Calculated properties

We ran ωB97M-V//ωB97X-D3(BJ) on the gas-phase dissociative ionization e⁻ + AlMe2(dmae) → AlMe2⁺ + dmae + 2 e⁻ (dmae: 2-dimethylaminoethoxo) (remark: not checked against measurements) and found that its thermochemical threshold at 0 K is 11.95 eV.
We ran B2GP-PLYP-D3(BJ)//ωB97X-D3(BJ) on the gas-phase dissociative ionization e⁻ + C7F8 → C7F7⁺ (SMILES F[C](F)c1c(F)c(F)c(F)c(F)c1F) + F + 2 e⁻ (parent molecule: octafluorotoluene) (remark: this method's mean absolute error is over its lab check's limit) and found that its thermochemical threshold at 0 K is 12.45 eV.
When electron-impact ion-pair formation from gas-phase ZrOCl₂ giving ZrOCl⁺ and Cl⁻ is calculated with PBE0-D3(BJ)//ωB97X-D3(BJ) (remark: not checked against measurements), the thermochemical threshold at 0 K is 8.68 eV.
When O⁺ fragment ion production via e⁻ + RuO₂Br₂ → RuOBr₂ + O⁺ + 2e⁻ in the gas phase is calculated with r2SCAN-D4//ωB97X-D3(BJ) (remark: not checked against measurements; a ground state's spin is unsure), the thermochemical threshold at 0 K is 18.04 eV.
When the gas-phase dissociative electron attachment e⁻ + Al(OSiH3) → Al + SiH3O⁻ is calculated with CCSD(T)//ωB97X-D3(BJ) (remark: not checked against measurements), the thermochemical threshold at 0 K is 2.73 eV.
We ran ωB97M-V//ωB97X-D3(BJ) on dissociative electron ionisation of an isolated SbOCl₂ molecule into SbCl₂⁺, atomic oxygen and 2 outgoing electrons (remark: not checked against measurements) and found that its thermochemical threshold at 0 K is 11.27 eV.
We ran CCSD(T)//ωB97X-D3(BJ) on the gas-phase dissociative electron attachment e⁻ + ZrCl2(OMe) → ZrCl2 + OCH3⁻ (remark: not checked against measurements) and found that its thermochemical threshold at 0 K is 3.87 eV.
When the gas-phase dissociative ionization e⁻ + SCl2 → SCl + Cl⁺ + 2 e⁻ is calculated with PBE0-D3(BJ)//ωB97X-D3(BJ) (remark: not checked against measurements), the thermochemical threshold at 0 K is 15.58 eV.
When dissociative electron attachment to gas-phase TaCl₃Br yielding TaCl₃⁻ + Br is calculated with B2GP-PLYP-D3(BJ)//ωB97X-D3(BJ) (remark: not checked against measurements; a ground state's spin is unsure), the thermochemical threshold at 0 K is 2.54 eV.
When the gas-phase dissociative electron attachment e⁻ + ZrF4(SMe2) → ZrF4⁻ + Me2S is calculated with ωB97M-V//ωB97X-D3(BJ) (remark: not checked against measurements), the thermochemical threshold at 0 K is 0.16 eV.
We ran PBE0-D3(BJ)//ωB97X-D3(BJ) on dissociative electron attachment to gas-phase InBr₃(C₂H₄) yielding InBr₂(C₂H₄)⁻ + Br (remark: not checked against measurements) and found that its thermochemical threshold at 0 K is 0.26 eV.
When the gas-phase dissociative electron attachment e⁻ + Ti(C5Me5)(OMe) → Ti(C5Me5)⁻ + OCH3 is calculated with r2SCAN-D4//ωB97X-D3(BJ) (remark: not checked against measurements; a ground state's spin is unsure), the thermochemical threshold at 0 K is 4.56 eV.
We ran B2GP-PLYP-D3(BJ)//ωB97X-D3(BJ) on dissociative electron attachment to gas-phase RuF(NH₂) yielding F⁻ and Ru(NH₂) (remark: not checked against measurements) and found that its thermochemical threshold at 0 K is 1.64 eV.
We ran ωB97M-V//ωB97X-D3(BJ) on dissociative electron attachment to gas-phase Al(CF₃)Cl yielding Al(CF₃)⁻ + Cl (remark: not checked against measurements) and found that its thermochemical threshold at 0 K is 2.76 eV.
When gas-phase PH₃⁺ formation via e⁻ + BCl₃(PH₃) → BCl₃ + PH₃⁺ + 2e⁻ is calculated with B2GP-PLYP-D3(BJ)//ωB97X-D3(BJ) (remark: not checked against measurements), the thermochemical threshold at 0 K is 9.96 eV.
When the gas-phase dissociative ionization e⁻ + Hacnac → CH3NHC(CH2)CHC(O)CH3 + H⁺ + 2 e⁻ (parent molecule: 4-methylamino-3-penten-2-one) is calculated with CCSD(T)//ωB97X-D3(BJ), the thermochemical threshold at 0 K is 17.48 eV.